Calculated properties

Bi2S2ICl [Pmm2] by r2SCAN+rVV10 → in-plane electron effective mass 0.18 m_e, n-type DOS effective mass 0.71 m_e, 300 K effective density of conduction-band states NC 1.5e+19 cm^-3, energy separation between the two lowest conduction bands 0.00 eV, effective hole mass 0.71 m_e, in-plane hole effective mass 0.65 m_e
BaSb2 [P2_1/m] by r2SCAN+rVV10 → Sb–Sb nearest-neighbor distance 2.90 Å, Ba–Sb nearest-neighbor distance 3.53 Å